Simulation summary

the reaction Sc(Me-amd)Cp2* → ScCp2* + Me-amd* on Al/Sc-terminated Al3Sc(111) precovered with 10.3 Sc per nm² (2.03 nm² cell, Me-amd: N,N'-dimethylacetamidinate) was studied in rev-vdW-DF2 (remark: the barrier may be far too high, as the path may not begin at the reactant's lowest pose), where its r(Sc···N) of the scissile bond in the transition structure equals 3.03 angstrom, its modulus of the imaginary harmonic frequency of the transition structure on a rigid slab equals 104 cm^-1 and its ZPE correction to the forward barrier equals -0.08 eV.